{"formula": "HfO6Sr2Ti", "sg": "Amm2", "case": "under +1.5% shear between [001] and [100]", "xc": "PBEsol", "mean electron effective mass [m_e]": 2.25}